First-principles data

Formula & Case & Functional & Remark & Quadrupole coupling eQVzz/h of ⁷⁵As [MHz] & Net spin on the atom (in its Voronoi cell) [electrons] \\
\hline
zinc-blende gallium monoarsenide & palladium substituting for gallium, charge 0, spin 3/2, about Td symmetry, nucleus: As with 4 Ga at 2.45 to 2.46 Å, 10.12 Å from the atom with the most spin, mean of 12 alike & PBEsol on HSE06 geometries & the ground state is unsure & 1.20 & 0.011 \\